Calculated properties

| Compound | Space group | Functional | Remark | Result | experiment |
|---|---|---|---|---|---|
| PaCl4 | I41/amd | r²SCAN+rVV10 | - | calculated smallest valence-to-conduction band separation at the same k-point 0.88 eV; calculated SOC-corrected band gap 0.72 eV | - |
| Cu2O8Sr5 | #139 | r²SCAN | - | calculated smallest valence-to-conduction band separation at the same k-point 0.82 eV | - |
| 2H-SiC | P63mc | r²SCAN | - | calculated smallest valence-to-conduction band separation at the same k-point 4.48 eV | SiC (cubic, F-43m): smallest direct gap 6.0 eV (300 K) |
| Ag2AlF5 | #71 | r²SCAN | - | calculated smallest valence-to-conduction band separation at the same k-point 2.08 eV | - |
| GaNa3P4Sr3 | #186 | r²SCAN+rVV10 | - | calculated smallest valence-to-conduction band separation at the same k-point 1.01 eV | - |
| iron(II,III) oxide | #74 | r²SCAN+U | - | calculated smallest valence-to-conduction band separation at the same k-point 0.58 eV | - |
| Li8N2Te | #109 | r²SCAN | - | calculated smallest valence-to-conduction band separation at the same k-point 3.10 eV; calculated SOC-corrected band gap 2.93 eV | - |
| Ba2NdO6Ru | #12 | r²SCAN | 4f levels left out | calculated smallest valence-to-conduction band separation at the same k-point 1.21 eV | - |
| layered perovskite NaO4TiY | #57 | r²SCAN | - | calculated smallest valence-to-conduction band separation at the same k-point 2.97 eV | - |
| ordered BaSe0.5S0.5 | #166 | r²SCAN+rVV10 | - | calculated smallest valence-to-conduction band separation at the same k-point 2.53 eV | - |
| sodium hexafluorostannate | #136 | r²SCAN | - | calculated smallest valence-to-conduction band separation at the same k-point 6.20 eV; calculated SOC-corrected band gap 6.21 eV | - |
| AuIrS2 | #166 | r²SCAN | - | calculated smallest valence-to-conduction band separation at the same k-point 1.66 eV; calculated SOC-corrected band gap 1.31 eV | - |
| La2O7Pt2 | #227 | r²SCAN | - | calculated smallest valence-to-conduction band separation at the same k-point 1.60 eV; calculated SOC-corrected band gap 1.19 eV | - |
| AlCr4CuS8 | #216 | r²SCAN | - | calculated smallest valence-to-conduction band separation at the same k-point 1.33 eV | - |
| BaGa4O7 | #31 | r²SCAN | - | calculated smallest valence-to-conduction band separation at the same k-point 3.49 eV | - |
| KErW2O8 | C2/c | r²SCAN | 4f levels left out | calculated smallest valence-to-conduction band separation at the same k-point 4.09 eV; calculated SOC-corrected band gap 4.02 eV; calculated spin-orbit-corrected direct band-gap energy 4.04 eV | - |
| Cu2GaO4Sc | #164 | r²SCAN | - | calculated smallest valence-to-conduction band separation at the same k-point 2.06 eV | - |
| Cd3Te2Se | Cc | r²SCAN+rVV10 | - | calculated smallest valence-to-conduction band separation at the same k-point 1.05 eV; calculated SOC-corrected band gap 0.84 eV | - |
| BaS5Sn2 | #56 | r²SCAN+rVV10 | - | calculated smallest valence-to-conduction band separation at the same k-point 2.04 eV; calculated SOC-corrected band gap 1.97 eV | BaS5Sn2 (orthorhombic): band gap 2.35 eV (single crystal, approximate value) |
| potassium yttrium borohydride | #63 | r²SCAN | - | calculated smallest valence-to-conduction band separation at the same k-point 6.52 eV | - |
| calcium copper oxychloride | #139 | r²SCAN | - | calculated smallest valence-to-conduction band separation at the same k-point 1.24 eV | - |
| GdOSi | #166 | r²SCAN | - | calculated smallest valence-to-conduction band separation at the same k-point 0.92 eV | - |
| LaMnO6Sb | #149 | r²SCAN+U | - | calculated smallest valence-to-conduction band separation at the same k-point 3.07 eV; calculated SOC-corrected band gap 3.00 eV | - |
| Br6Mn15O20 | #225 | r²SCAN+U | - | calculated smallest valence-to-conduction band separation at the same k-point 0.60 eV | - |
| Ba2La2MnO12W2 | #166 | r²SCAN+U | - | calculated smallest valence-to-conduction band separation at the same k-point 1.72 eV; calculated SOC-corrected band gap 1.69 eV | - |
| NdRbSe2 | #166 | r²SCAN+rVV10 | 4f levels left out | calculated smallest valence-to-conduction band separation at the same k-point 2.72 eV | - |
| BiI3-type ferric chloride | - | r²SCAN+U+rVV10 | - | calculated smallest valence-to-conduction band separation at the same k-point 2.22 eV | - |
| Ba3Ge6N4O9 | #143 | r²SCAN | - | calculated smallest valence-to-conduction band separation at the same k-point 3.84 eV | - |
| BaFMgSb | #129 | r²SCAN+rVV10 | - | calculated smallest valence-to-conduction band separation at the same k-point 1.54 eV; calculated SOC-corrected band gap 1.34 eV | - |